First-principles data

When AgZnInSe₃ [#20] is calculated with r2SCAN+rVV10, the magnetic moment is 0.00 μB/atom.

When HgInSbTe [R3m] is calculated with r2SCAN+rVV10, the shear modulus μ is 18 GPa and the elastic modulus is 47 GPa.